DFT results

1. B3-type AlN with cation-site occupancies of 12.5% Zn and 4.17% W, σ = 0, single SQS configuration, Al40Zn6W2N48: LDA (remark: not checked against measurements) cell length a 4.384 Å